We ran transition-state theory on ωB97M-V//r2SCAN+rVV10 (no better than guessing on published processes) on the initial uptake of tricarbonyl(trimethylenemethane)ruthenium after the inhibitor acetylacetone (enol) (100 Pa; a layer with a one-molecule gap in each cell wherever it stays) on amorphous Si3N4 surface with 4.3 NH2 and 4.3 NH groups per nm², as against an amorphous SiO2 surface with 4.1 OH groups per nm² (precursor at 10 Pa) (remark: r2SCAN+rVV10 missed its lab check on sticking probabilities; first steps on ideal surfaces, not a film's selectivity; one patch of a glass that a learned potential made; the limits are for a further step that takes 1 s or no time; the reference surface relaxed to a lower form; the slab has a lower form; this approach missed its lab check on selectivity) and found that its lower bound on log10 of the Si3N4:SiO2 uptake-rate ratio at 150 °C is -6.0, its lower bound on log10 of the Si3N4:SiO2 uptake-rate ratio at 250 °C is -5.3, its lower bound on log10 of the Si3N4:SiO2 uptake-rate ratio at 350 °C is -5.0, its upper end of the estimated range of log10 of the Si3N4-to-SiO2 uptake rate ratio at 150 °C is -4.7, its upper end of the estimated range of log10 of the Si3N4-to-SiO2 uptake rate ratio at 250 °C is -2.6 and its upper end of the estimated range of log10 of the Si3N4-to-SiO2 uptake rate ratio at 350 °C is 0.0.